{"formula": "hydroxylated monoclinic HfO2(-111), with 2.3 terminal OH and 2.3 bridging OH per nm²", "case": "surface Hf atom (bonded to 6 O, and to O of the adsorbate; 1.9 Å below the adsorbate-free surface's top heavy atom; one of 2 alike) beside intact adsorbed 2,2,6,6-tetramethyl-3,5-heptanedione (enol), coverage 0.57 per nm²", "xc": "r²SCAN ΔSCF on r²SCAN+rVV10 geometries", "remark": "its lab check passed, but had no case like this; at best metastable, as a reacted form is lower; less sure for a transition metal in a compound", "Hf 4f7/2 binding energy shift relative to the substrate peak [eV]": 0.14, "initial-state contribution to the substrate-referenced hafnium 4f7/2 binding-energy shift [eV]": 0.12, "final-state contribution to the Hf 4f7/2 core-level shift relative to the substrate peak [eV]": 0.02}